K2ZnTe2 (Ibam, orthorhombic) | r2SCAN+rVV10 | lattice thermal conductivity in its best direction at 300 K by the Boltzmann equation in r2SCAN: 1.62 W/(m K)
ZnTe (F-43m) | r2SCAN+rVV10 | lattice thermal conductivity in its best direction at 300 K by the Boltzmann equation in r2SCAN: 20.38 W/(m K) | rise in the lattice thermal conductivity in r2SCAN with dispersion forces at 300 K with one isotope of each element: 4.5 %
ordered W0.75Mo0.25S2 (P-6m2, hexagonal) | r2SCAN+rVV10 | lattice thermal conductivity in its best direction at 300 K by the Boltzmann equation in r2SCAN: 184.19 W/(m K) | rise in the lattice thermal conductivity in r2SCAN with dispersion forces at 300 K with one isotope of each element: 33.3 %
Cu2ZnSiTeSe3 (P1), temperature: 300, grain: 20 | DFT-r2SCAN | lattice thermal conductivity in its best direction at 300 K by the Boltzmann equation in r2SCAN: 4.69 W/(m K) | mean lattice thermal conductivity with one isotope of each element at 300 K by the Boltzmann equation in r2SCAN: 4.63 W/(m K) | share of the heat-carrying phonons' scattering that is by four-phonon collisions at 300 K by the Boltzmann equation in r2SCAN: 11.2 % | free path beyond which half of the heat is carried at 300 K by the Boltzmann equation in r2SCAN: 113.7 nm | lattice thermal conductivity along a at 300 K by the Boltzmann equation in r2SCAN: 4.52 W/(m K) | lattice thermal conductivity along b at 300 K by the Boltzmann equation in r2SCAN: 4.54 W/(m K)
dolomite CaMg(CO3)2 | DFT-r2SCAN | lattice thermal conductivity in its best direction at 300 K by the Boltzmann equation in r2SCAN: 7.63 W/(m K)
CdInSbTe (R3m, rhombohedral) | r2SCAN+rVV10 | lattice thermal conductivity in its best direction at 300 K by the Boltzmann equation in r2SCAN: 5.47 W/(m K)
Mg2CdTeSe2 (Cmc2_1, orthorhombic) | DFT-r2SCAN | lattice thermal conductivity in its best direction at 300 K by the Boltzmann equation in r2SCAN: 5.58 W/(m K)
SrYScTe4 (P2/m, monoclinic) | DFT-r2SCAN | lattice thermal conductivity in its best direction at 300 K by the Boltzmann equation in r2SCAN: 3.32 W/(m K)
Mg2CdO3 (Cmc2_1, orthorhombic), temperature: 300 | DFT-r2SCAN | lattice thermal conductivity in its best direction at 300 K by the Boltzmann equation in r2SCAN: 20.04 W/(m K) | mean lattice thermal conductivity with one isotope of each element at 300 K by the Boltzmann equation in r2SCAN: 17.89 W/(m K) | share of the heat-carrying phonons' scattering that is by four-phonon collisions at 300 K by the Boltzmann equation in r2SCAN: 7.4 % | free path beyond which half of the heat is carried at 300 K by the Boltzmann equation in r2SCAN: 195.1 nm | lattice thermal conductivity along a at 300 K by the Boltzmann equation in r2SCAN: 15.31 W/(m K) | lattice thermal conductivity along b at 300 K by the Boltzmann equation in r2SCAN: 16.27 W/(m K)
Ca3GdTe4 (R-3m, rhombohedral), temperature: 300 | DFT-r2SCAN (remark: without scattering by electrons or spins; metallic, and in good metals electrons carry most of the heat; the lattice part leaves out scattering by electrons, so may be too high) | lattice thermal conductivity in its best direction at 300 K by the Boltzmann equation in r2SCAN: 4.66 W/(m K) | mean lattice thermal conductivity with one isotope of each element at 300 K by the Boltzmann equation in r2SCAN: 4.50 W/(m K) | lattice thermal conductivity along a at 300 K by the Boltzmann equation in r2SCAN: 4.66 W/(m K) | lattice thermal conductivity along b at 300 K by the Boltzmann equation in r2SCAN: 4.66 W/(m K) | lattice thermal conductivity along c at 300 K by the Boltzmann equation in r2SCAN: 3.88 W/(m K)
Na4Ca2MgGe2N6 (C2/m, monoclinic), temperature: 300 | DFT-r2SCAN | lattice thermal conductivity in its best direction at 300 K by the Boltzmann equation in r2SCAN: 7.38 W/(m K) | mean lattice thermal conductivity with one isotope of each element at 300 K by the Boltzmann equation in r2SCAN: 4.94 W/(m K) | share of the heat-carrying phonons' scattering that is by four-phonon collisions at 300 K by the Boltzmann equation in r2SCAN: 8.0 % | free path beyond which half of the heat is carried at 300 K by the Boltzmann equation in r2SCAN: 22.5 nm | lattice thermal conductivity along a at 300 K by the Boltzmann equation in r2SCAN: 5.21 W/(m K) | lattice thermal conductivity along b at 300 K by the Boltzmann equation in r2SCAN: 3.87 W/(m K)
Zn2Si2SbP3 (C2) | DFT-r2SCAN | lattice thermal conductivity in its best direction at 300 K by the Boltzmann equation in r2SCAN: 20.60 W/(m K)
ordered Ga0.125Al0.875P (F-43m, cubic) | r2SCAN+rVV10 | lattice thermal conductivity in its best direction at 300 K by the Boltzmann equation in r2SCAN: 56.56 W/(m K) | rise in the lattice thermal conductivity in r2SCAN with dispersion forces at 300 K with one isotope of each element: 1.73 %
Rb2MgSnTe4 (I-42m) | r2SCAN+rVV10 | lattice thermal conductivity in its best direction at 300 K by the Boltzmann equation in r2SCAN: 1.78 W/(m K)
La3SnS6 (Cm, monoclinic), temperature: 300, grain: 20 | r2SCAN+rVV10 | lattice thermal conductivity in its best direction at 300 K by the Boltzmann equation in r2SCAN: 1.48 W/(m K) | mean lattice thermal conductivity with one isotope of each element at 300 K by the Boltzmann equation in r2SCAN: 1.21 W/(m K) | share of the heat-carrying phonons' scattering that is by four-phonon collisions at 300 K by the Boltzmann equation in r2SCAN: 9.0 % | free path beyond which half of the heat is carried at 300 K by the Boltzmann equation in r2SCAN: 10.5 nm | lattice thermal conductivity along a at 300 K by the Boltzmann equation in r2SCAN: 1.01 W/(m K) | lattice thermal conductivity along b at 300 K by the Boltzmann equation in r2SCAN: 1.15 W/(m K)
SrIn2P2 (P6_3/mmc, hexagonal) | DFT-r2SCAN | lattice thermal conductivity in its best direction at 300 K by the Boltzmann equation in r2SCAN: 7.95 W/(m K) | mean lattice thermal conductivity with one isotope of each element at 300 K by the Boltzmann equation in r2SCAN: 7.10 W/(m K) | share of the heat-carrying phonons' scattering that is by four-phonon collisions at 300 K by the Boltzmann equation in r2SCAN: 7.0 % | free path beyond which half of the heat is carried at 300 K by the Boltzmann equation in r2SCAN: 60.5 nm | lattice thermal conductivity along a at 300 K by the Boltzmann equation in r2SCAN: 7.95 W/(m K) | lattice thermal conductivity along b at 300 K by the Boltzmann equation in r2SCAN: 7.95 W/(m K)
CaMgZnAs2 (P3m1, trigonal), temperature: 300 | r2SCAN+rVV10 | lattice thermal conductivity in its best direction at 300 K by the Boltzmann equation in r2SCAN: 5.34 W/(m K) | mean lattice thermal conductivity with one isotope of each element at 300 K by the Boltzmann equation in r2SCAN: 4.91 W/(m K) | share of the heat-carrying phonons' scattering that is by four-phonon collisions at 300 K by the Boltzmann equation in r2SCAN: 9.2 % | free path beyond which half of the heat is carried at 300 K by the Boltzmann equation in r2SCAN: 22.3 nm | lattice thermal conductivity along a at 300 K by the Boltzmann equation in r2SCAN: 5.34 W/(m K) | lattice thermal conductivity along b at 300 K by the Boltzmann equation in r2SCAN: 5.34 W/(m K)
Dy3Cu3Sb4 (I-43d, cubic) | DFT-r2SCAN | lattice thermal conductivity in its best direction at 300 K by the Boltzmann equation in r2SCAN: 2.13 W/(m K)
ZnRh2O4 (Fd-3m) | DFT-r2SCAN | lattice thermal conductivity in its best direction at 300 K by the Boltzmann equation in r2SCAN: 52.54 W/(m K)
corundum-type Mg4Ta2O9 (P-3c1) | DFT-r2SCAN | lattice thermal conductivity in its best direction at 300 K by the Boltzmann equation in r2SCAN: 8.20 W/(m K)
double perovskite La2MgSnO6 | DFT-r2SCAN | lattice thermal conductivity in its best direction at 300 K by the Boltzmann equation in r2SCAN: 5.00 W/(m K)
rutile MnF2 (P4_2/mnm, tetragonal), temperature: 300 | DFT-r2SCAN (remark: without scattering by spins) | lattice thermal conductivity in its best direction at 300 K by the Boltzmann equation in r2SCAN: 8.43 W/(m K) | mean lattice thermal conductivity with one isotope of each element at 300 K by the Boltzmann equation in r2SCAN: 6.77 W/(m K) | lattice thermal conductivity along a at 300 K by the Boltzmann equation in r2SCAN: 5.94 W/(m K) | lattice thermal conductivity along b at 300 K by the Boltzmann equation in r2SCAN: 5.94 W/(m K) | lattice thermal conductivity along c at 300 K by the Boltzmann equation in r2SCAN: 8.43 W/(m K) [experimental value: thermal conductivity = 7.7 W/(m K) (single crystal, along a, 300 K)]
KAlSb4 (Pnma, orthorhombic) | DFT-r2SCAN | lattice thermal conductivity in its best direction at 300 K by the Boltzmann equation in r2SCAN: 2.92 W/(m K)
ceria (CeO2) | DFT-r2SCAN | lattice thermal conductivity in its best direction at 300 K by the Boltzmann equation in r2SCAN: 13.94 W/(m K)
K2MgTe2 (Ibam, orthorhombic) | r2SCAN+rVV10 | lattice thermal conductivity in its best direction at 300 K by the Boltzmann equation in r2SCAN: 1.35 W/(m K)
InAlN2 (P3m1) | DFT-r2SCAN | lattice thermal conductivity in its best direction at 300 K by the Boltzmann equation in r2SCAN: 98.93 W/(m K)
Zn2Sn2Sb3P (C2, monoclinic) | r2SCAN+rVV10 | lattice thermal conductivity in its best direction at 300 K by the Boltzmann equation in r2SCAN: 10.94 W/(m K)
CuZn2AlSe4 (I-42m, tetragonal) | DFT-r2SCAN | lattice thermal conductivity in its best direction at 300 K by the Boltzmann equation in r2SCAN: 8.60 W/(m K)
cubic perovskite RbZnF3 (Pm-3m), temperature: 300 | DFT-r2SCAN | lattice thermal conductivity in its best direction at 300 K by the Boltzmann equation in r2SCAN: 3.63 W/(m K) | mean lattice thermal conductivity with one isotope of each element at 300 K by the Boltzmann equation in r2SCAN: 3.66 W/(m K) | share of the heat-carrying phonons' scattering that is by four-phonon collisions at 300 K by the Boltzmann equation in r2SCAN: 10.7 % | free path beyond which half of the heat is carried at 300 K by the Boltzmann equation in r2SCAN: 6.6 nm | lattice thermal conductivity along a at 300 K by the Boltzmann equation in r2SCAN: 3.63 W/(m K) | lattice thermal conductivity along b at 300 K by the Boltzmann equation in r2SCAN: 3.63 W/(m K)
ScInS3 (Cmc2_1, orthorhombic) | r2SCAN+rVV10 | lattice thermal conductivity in its best direction at 300 K by the Boltzmann equation in r2SCAN: 8.38 W/(m K)
HgAl2Te4 (I-4) | DFT-r2SCAN | lattice thermal conductivity in its best direction at 300 K by the Boltzmann equation in r2SCAN: 1.87 W/(m K)
Sc2TeO6 (P4_2/mnm, tetragonal), temperature: 300, grain: 20 | DFT-r2SCAN | lattice thermal conductivity in its best direction at 300 K by the Boltzmann equation in r2SCAN: 18.80 W/(m K) | mean lattice thermal conductivity with one isotope of each element at 300 K by the Boltzmann equation in r2SCAN: 18.62 W/(m K) | share of the heat-carrying phonons' scattering that is by four-phonon collisions at 300 K by the Boltzmann equation in r2SCAN: 3.0 % | free path beyond which half of the heat is carried at 300 K by the Boltzmann equation in r2SCAN: 70.3 nm | lattice thermal conductivity along a at 300 K by the Boltzmann equation in r2SCAN: 18.14 W/(m K) | lattice thermal conductivity along b at 300 K by the Boltzmann equation in r2SCAN: 18.14 W/(m K)